PBE0 run on YVO4 (I41/amd) finished: calculated minimum direct energy gap = 5.36 eV [experiment: band gap = 3.8 eV]
RPBE run on AgTe (Pnma) (remark: it relaxed far from the starting structure) finished: calculated minimum direct energy gap = 0.42 eV [experiment: band gap = 0.73 eV (orthorhombic)]